DFT results

Within hybrid DFT (HSE06), PbSnZn2S4 (R3m) is found to have a calculated bandgap energy of 0.00 eV. TiAg (Imma) was studied in hybrid DFT (HSE06), where its magnetization M equals 0.91 μB per atom. Within N12, FePt2Ni (P4/mmm) is found to have an orbital part of the moment on the most strongly magnetic element of 0.071 μ_B. Within DFT (r2SCAN), Li2USe3 (C2/m) (remark: doubtful: it includes the strain energy of another functional's geometry) is found to have an enthalpy of formation of -1.49 eV/atom. ordered Hf0.75Zr0.25O2 (I-42m) (-2% isotropic strain within the (001) plane) was studied in DFT (r2SCAN), where its calculated Eg^dir equals 5.144 eV. ZrFe2In (P4/mmm) was studied in MS0, where its density of electronic states g(E) within roughly 0.2 eV on either side of the Fermi level equals 0.552 states/eV per atom, its mean Fermi speed equals 4.322 10⁵ m/s, its spin polarisation in the vicinity of the Fermi level equals -3.64 % and its largest single-site spin moment (m_max) equals 2.314 μ_B. Li4HF3 (Pm-3m) (+0.75% axial strain in the [111] direction) was studied in DFT (r2SCAN) (remark: doubtful: the differences between the cells may be largely numerical noise or rounding), where its hole effective mass (harmonic mean over directions) equals 2.101 m0. YScRh2Te2 (P-4m2) was studied in GW (G0W0 from HSE06), where its calculated Eg^dir equals 0.778 eV.